Calculated properties

| crystal | case | method | remark | result |
|---|---|---|---|---|
| silicon vacancy near the interface of SiO2 with the (001) surface of relaxed Si0.25Ge0.75 | 1.0 Å into the Si0.25Ge0.75 from interface 1, at a site bonded to 1 Ge + 1 O + 2 Si | HSE | one site in one model; its rebonding leaves an atom further out short of a bond; this method missed its lab check | isotropic part of the 73Ge hyperfine tensor at the atom with the largest spin, charge state +1 -90.4 MHz |
| aminated (001) surface of monoclinic HfO2 with 3.8 bridging NH2 and 3.8 bridging OH groups per nm² | Xe atom (no bond to the surface) of reacted XeF2 (split into Xe (with no bond to the surface) and 2 × F (on Hf)), adsorbate coverage of 0.95 per nm² | r²SCAN ΔSCF on r²SCAN+rVV10 geometries | not checked against measurements; the surface is metastable, as it has a lower form; other products may be lower | XPS chemical shift of Xe 3d5/2 vs. Xe bonded to 2 F in XeF2(g) -4.66 eV; initial-state contribution to the Xe 3d5/2 core-level shift relative to Xe bonded to 2 F in gas-phase XeF2 -3.85 eV; final-state contribution to the Xe 3d5/2 core-level shift relative to Xe bonded to 2 F in gas-phase XeF2 -0.81 eV |